Q: What does HSE06+BSE give for rhombohedral Lu$_{2}$MgGeO$_{6}$ (space group #146) (-1.2% biaxial strain in the (0001) plane)?
A: The refractive index at 589 nm including excitonic effects is 2.038.

Task: estimate the G0W0+BSE result for chalcopyrite BeSiN2 (space group I-42d).
Answer: refractive index at 589 nm including excitonic effects 2.084

Q: What does HSE06+BSE give for 4H-SiC (-0.5% biaxial strain in the (11-20) plane)?
A: The refractive index at 589 nm including excitonic effects is 2.690.
Measurements on unstrained SiC (4H, P63mc) find a refractive index of 2.7 (298 K).

Q: What does G0W0+BSE give for orthorhombic ordered RbLiMg$_{0.5}$Zn$_{0.5}$Se$_{2}$ (space group #21)?
A: The refractive index at 589 nm including excitonic effects is 2.208.